Computed values

Formula	Theory	Remark	d-band center ε$_d$ (top-layer Cu, vs. E$_F$) [eV]
Cu(111) with a top layer of composition Cu0.75Si0.25	r2SCAN+rVV10	the added element's arrangement is assumed	-2.83